crystal  space group  case  method  remark  result
TiF2 adsorbed on the N/Ti-terminated TiN(100) surface  -  -  rev-vdW-DF2  -  smallest bond length between Ti of the adsorbate and N of the surface 1.86 Å; d_min(Ti_ads-Ti_surf) 2.92 Å; smallest bond length between F of the adsorbate and Ti of the surface 2.23 Å; titanium–fluorine bond length in the adsorbate 1.90 Å
bare β-Si3N4(0001)  -  band of the scissor of CH2 bonded to C and N (mixed with the antisymmetric deformation of CH3 bonded to C; the higher in wavenumber of 2 such; one mode per cell) at the reacting site after the step Hf(NEtMe)4 → Hf(NEtMe)3* + NEtMe*, 1.5 nm² cell  rev-vdW-DF2  not checked against measurements; the product may have lower forms  IR intensity per cell with the field normal to the surface 1.6 km/mol
polar orthorhombic ZrO2  -  chromium on the zirconium site  DFT-HSE06  less sure for a partly filled d or f shell; the host's gap may be too narrow; this method missed its lab check  ε(1+/2+) − Ev 0.43 eV; Ec − ε(1+/2+) 5.10 eV; ε(0/1+) − Ev 1.14 eV; Ec − ε(0/1+) 4.38 eV; ε(1−/0) − Ev 1.67 eV; Ec − ε(1−/0) 3.85 eV
the gas-phase dissociation TeO2Br → TeO2 + Br  -  -  CCSD(T)//ωB97X-D3(BJ)  not checked against measurements  D_0 0.57 eV
amorphous InGaZnO_x (In/Ga/Zn molar ratio 4/2/3)  -  In atom (bonded to 5 O; 2.26 Å from the defect) at an O vacancy holding two H (charge +2; as one H on metal and a hydroxyl; the missing O was bonded to 3 In; nearest metals In at 2.0 Å, In at 2.2 Å, In at 2.2 Å, Ga at 3.0 Å and Zn at 3.1 Å)  DFT-r2SCAN  such values missed their lab check, which had only other elements; a learned potential made the glass  ¹¹⁵In NMR quadrupolar coupling parameter C_Q 197 MHz; electric field gradient asymmetry parameter 0.15
atomic H adsorbed on AlN(10-10), with one F on each top Al and one H on each top N  -  coverage 1.08 per nm²  HSE06-D3//r2SCAN+rVV10  not checked against measurements  E_ads (negative for stable adsorption) -0.06 eV; adsorption energy referenced to half a gas-phase H2 molecule 2.21 eV
InP (F-43m) at a substitutional Mg doping level of 3.1×10²⁰ cm⁻³ (In-site dopant fraction x = 1.56%)  -  periodic array of neutral dopants, at the undoped r2SCAN+rVV10 lattice, no spin-orbit coupling  DFT-r2SCAN  the same calculation in HSE06 missed its lab check  computed doping-induced band gap change between the host-like band edges 0.019 eV
N at the fcc Cu Σ27(115)[1-10] symmetric tilt grain boundary  -  one solute atom per 1.00 nm²  DFT-PBEsol  only its sign in r2SCAN was checked against measurements  Δ(2γ_int) per solute atom in the Rice-Wang model, solute at its most stable site on either fracture surface (negative = embrittling) -1.01 eV
Ru  P63/mmc  pair of N atoms occupying interstitial sites, 96-site supercell  DFT-r2SCAN  not checked against measurements; may not be converged with the k-mesh  binding energy of the lowest-energy configuration found (positive = attractive) 0.007 eV
Si-I  -  rhenium interstitial, charge -1, spin 1, about Td symmetry, nucleus: Si with 4 Si at 2.35 to 2.36 Å, 5.94 Å from the atom with the most spin, mean of 12 alike  PBEsol on HSE06 geometries  sensitive to the k-mesh  ∫(ρ↑ − ρ↓) dV over the atom's Voronoi cell 0.014 electrons
dissociative electron attachment to gas-phase HfCl3I yielding I⁻ and HfCl3  -  -  CCSD(T)//ωB97X-D3(BJ)  not checked against measurements  thermochemical threshold Eth(0 K) 0.71 eV
anatase TiO2 with 2 Zr for Ti in 8 formula units  -  one quasi-random cell, stress-free, space group P-1, the ideal anatase cell's axes a ≤ b, single domain at 0 K and fixed strain  DFT (LDA)  the same calculation in r2SCAN+rVV10 missed its lab check  min. principal dielectric constant (static) 22.9; middle eigenvalue of the static dielectric tensor 45.5; highest principal value of the static permittivity tensor 80.3
hydroxylated (0001) surface of wurtzite ZnO with 5.6 nm⁻² bridging OH, after F-for-OH exchange of 3.7 nm⁻²  -  1.08 nm² cell  r2SCAN+rVV10  the polar slab has an unscreened field  ⟨q_Bader⟩, added F, CN_Zn = 3 -0.79 e; d_F-Zn (avg.), added F bound to 3 Zn 2.170 Å
atomic H coadsorbed with 14.3 preadsorbed O atoms per nm² on Mo(110)  -  1.12 nm² cell  optB88-vdW//rev-vdW-DF2  the same calculation in rev-vdW-DF2 missed its lab check on clean surfaces; the layer rearranges into a higher form than its reference, and a lower one may exist; an adsorbed atom has sunk below the surface; the search may have missed a lower arrangement of the layer  formation energy relative to H2(g) 1.03 eV; change in adsorption energy relative to the clean surface (positive = weaker binding) 1.71 eV
gas-phase dissociation Si(iBu)F2⁺ → Si(iBu)F⁺ + F  -  -  ωB97M-V//ωB97X-D3(BJ)  not checked against measurements  ΔE_diss(0 K) 6.34 eV
hydroxylated monoclinic HfO2(001) with 7.6 bridging OH/nm²  -  reaction O-H* + O-Hf(NMe2)3* → (O)2Hf(NMe2)2* + HNMe2 (later ligand exchange; following O-H* + Hf(NMe2)4 → O-Hf(NMe2)3* + HNMe2; the grafted Hf is bonded to two O and one OH of the surface), 1.06 nm² cell  rev-vdW-DF2//r2SCAN+rVV10  not checked against measurements  reaction energy including product desorption 0.43 eV; surface reaction energy excluding product desorption -0.70 eV; E_des of the gaseous product 1.13 eV